Q: What does hybrid DFT (HSE06) give for monoclinic Ni$_{2}$AgCu$_{5}$ (C2/m) (+1% (010) biaxial strain)?
A: The magnetization M is 0.2 Bohr magnetons per atom.